Computed values

We ran our DFT code (LDA) on H in Rh doped with 25 ppm Ir under −1 GPa at T = 150 °C (remark: positive pressure is hydrostatic tension) and found that its activation energy for migration is 0.565 eV, its trap binding energy (EB) is -0.00807 eV, its decimal logarithm of the apparent diffusion coefficient in square metres per second is -13.05 and its log10 of the apparent solubility (Sieverts' constant) in mol/m³/Pa^0.5 is -0.0476.
We ran DFT (PBE) on H in Al containing 100 ppm of vacancies at 260 °C and found that its activation energy for migration is 0.152 eV and its trap binding energy (EB) is 0.340 eV.
We ran DFT (PBE) on H in Pd containing 100 ppm of vacancies at 160 °C and found that its activation energy for migration is 0.251 eV and its trap binding energy (EB) is 0.150 eV.
When H in W doped with 200 ppm Zr under +0.8 GPa at T = 280 °C is calculated with DFT (PBE) (remark: positive pressure is hydrostatic tension), the activation energy for migration is 0.158 eV and the trap binding energy (EB) is 0.268 eV.
When H in Rh doped with 2 ppm Pt under +1.5 GPa at T = 135 °C is calculated with VASP (PBEsol) (remark: positive pressure is hydrostatic tension), the activation energy for migration is 0.543 eV, the trap binding energy (EB) is 0.0128 eV, the decimal logarithm of the apparent diffusion coefficient in square metres per second is -13.01 and the log10 of the permeability in mol m⁻¹ s⁻¹ Pa^(−1/2) is -14.07.
We ran DFT (PBE) on dissolved hydrogen in tungsten containing 20000 parts per million tantalum at 500 °C and found that its activation energy for migration is 0.159 eV and its trap binding energy (EB) is 0.111 eV.
We ran VASP (PBEsol) on H in Ir doped with 10000 ppm Ru under +0.75 GPa at T = 400 °C (remark: positive pressure is hydrostatic tension) and found that its activation energy for migration is 0.507 eV, its trap binding energy (EB) is 0.0708 eV, its log10 of the apparent solubility (Sieverts' constant) in mol/m³/Pa^0.5 is -6.15 and its log10 of the permeability in mol m⁻¹ s⁻¹ Pa^(−1/2) is -16.49.
When dissolved hydrogen in copper containing 2000 parts per million scandium at 300 °C is calculated with VASP (PBEsol), the activation energy for migration is 0.410 eV, the trap binding energy (EB) is 0.0670 eV, the log10 of the apparent solubility (Sieverts' constant) in mol/m³/Pa^0.5 is -2.90 and the log10 of the permeability in mol m⁻¹ s⁻¹ Pa^(−1/2) is -12.79.
When dissolved hydrogen in tungsten containing 8 parts per million niobium at 280 °C is calculated with our DFT code (LDA), the activation energy for migration is 0.152 eV, the trap binding energy (EB) is 0.131 eV, the decimal logarithm of the apparent diffusion coefficient in square metres per second is -8.436 and the log10 of the permeability in mol m⁻¹ s⁻¹ Pa^(−1/2) is -15.01.
We ran VASP (PBEsol) on dissolved hydrogen in copper containing 2 parts per million calcium at 150 °C and found that its activation energy for migration is 0.410 eV, its trap binding energy (EB) is 0.172 eV, its decimal logarithm of the apparent diffusion coefficient in square metres per second is -11.21 and its log10 of the permeability in mol m⁻¹ s⁻¹ Pa^(−1/2) is -14.80.
We ran DFT (PBE) on H in W with 8 ppm vacancies at 500 °C and found that its activation energy for migration is 0.159 eV and its trap binding energy (EB) is 1.29 eV.
We ran VASP (PBEsol) on H in Mo with 150 ppm Sc at 95 °C and found that its activation energy for migration is 0.112 eV, its trap binding energy (EB) is 0.278 eV and its decimal logarithm of the apparent diffusion coefficient in square metres per second is -9.451.